Simulation summary

compound; space group; case; method; result
Sr7Bi3O2; No. 139; -; HSE03; density of states N(E) averaged over approximately E_F ± 0.4 eV 0.359 states/eV per atom
ScTi5N6; No. 12; -; WC; density of states N(E) averaged over approximately E_F ± 0.4 eV 0.386 states/eV per atom
SnGe11; No. 21; (010) plane strained biaxially by -1.5%; rVV10; density of states N(E) averaged over approximately E_F ± 0.4 eV 0.051 states/eV per atom
CuSn2O3; No. 99; at the lattice parameters of CdSn2O3; LDA; density of states N(E) averaged over approximately E_F ± 0.4 eV 0.402 states/eV per atom
Fe3PtPdNi7; No. 69; Fmmm ordering, 80% unlike pairs; PBEsol; "density of states N(E) averaged over approximately E_F ± 0.4 eV 0.901 states/eV per atom; spin polarisation near the Fermi level -57.92 %; max. atomic spin moment m_s 3.037 μB; total energy with respect to the Pmm2-ordered phase -1.908 meV per atom"
CrGeAl2; I4/mmm; -; BEEF-vdW; "density of states N(E) averaged over approximately E_F ± 0.4 eV 0.560 states/eV per atom; max. atomic spin moment m_s 2.095 μB"
Pd2AuCuSn4; No. 164; -; r2SCAN+SOC; density of states N(E) averaged over approximately E_F ± 0.4 eV 0.330 states/eV per atom
MnFe5CoGe; No. 10; P2/m ordering, 32% unlike pairs; HSE06; "density of states N(E) averaged over approximately E_F ± 0.4 eV 0.308 states/eV per atom; spin polarisation near the Fermi level -16.10 %; max. atomic spin moment m_s 3.328 μB"
barium chromate(V); No. 166; (10-10) plane strained biaxially by +0.75%; PBEsol; "density of states N(E) averaged over approximately E_F ± 0.4 eV 0.398 states/eV per atom; spin polarisation near the Fermi level 97.98 %; max. atomic spin moment m_s 0.700 μB; E_strained − E_unstrained 0.706 meV per atom; mean biaxial stress (tension positive) 0.977 GPa"
MnCu2Zn; No. 123; -; BEEF-vdW; "density of states N(E) averaged over approximately E_F ± 0.4 eV 0.618 states/eV per atom; max. atomic spin moment m_s 3.224 μB"
TaMo15; Pm-3m; +1.5% biaxial strain in the (001) plane, other dimensions held; HSE06; "density of states N(E) averaged over approximately E_F ± 0.4 eV 0.452 states/eV per atom; mean biaxial stress (tension positive) 9.438 GPa"
VHfTaS6; No. 148; R-3 ordering, 100% unlike pairs; GAM; "density of states N(E) averaged over approximately E_F ± 0.4 eV 0.390 states/eV per atom; spin polarisation near the Fermi level 93.32 %; max. atomic spin moment m_s 1.838 μB"
NbTaCu2Al4; C2; -; r2SCAN+SOC; density of states N(E) averaged over approximately E_F ± 0.4 eV 0.652 states/eV per atom
BaAuZn; No. 63; -; HSE06; density of states N(E) averaged over approximately E_F ± 0.4 eV 0.528 states/eV per atom
LaCoAl4; Cmcm; -; SG4; density of states N(E) averaged over approximately E_F ± 0.4 eV 0.457 states/eV per atom
HfZrVS6; No. 8; ferromagnetic (010) planes stacked antiferromagnetically; LDA; "density of states N(E) averaged over approximately E_F ± 0.4 eV 0.483 states/eV per atom; max. atomic spin moment m_s 0.942 μB"